Computed values

formula & system & functional & remark & harmonic vibrational frequency [cm-1] & vibrational wavenumber in the harmonic approximation with hydrogen exchanged for deuterium [cm-1] \\
\hline
amorphous SiO$_2$ surface with 4.1 OH groups per nm² & band of the rock of CH3 bonded to Si (mixed with the antisymmetric Si-C stretch of CH3 bonded to Si; the 3rd highest in wavenumber of 3 such; one mode per cell) at the reacting site after the step O-H* + SiMe3(OMe) → O-SiMe2(OMe)* + CH4, A$_{cell}$ = 1.5 nm² & r2SCAN+rVV10 & such values missed their lab check in r2SCAN+rVV10; one small patch, and a learned potential made the glass; the product may have lower forms & 693 & 554 \\